Computed values

La3Ti3O8Se2 in P21/m / r2SCAN+U / cell volume per atom: 16.0 A^3/atom
intermetallic Mg4NiZn3 in P4/mmm / r2SCAN / cell volume per atom: 16.3 A^3/atom
lithium silver plutonium sulfide Li4AgPu3S8 in R-3m / r2SCAN / cell volume per atom: 20.4 A^3/atom
intermetallic Y2PtCu in Pmc21 / r2SCAN / cell volume per atom: 21.9 A^3/atom
CaYMg30O32 in P4/mmm / r2SCAN / cell volume per atom: 9.8 A^3/atom
francium copper oxide FrCuO in Cmcm / r2SCAN+rVV10 / cell volume per atom: 26.1 A^3/atom
C10H12IN3O6S in P21/m / r2SCAN+rVV10 / cell volume per atom: 10.0 A^3/atom
CdTiTeO6 in P-31c / r2SCAN / cell volume per atom: 12.3 A^3/atom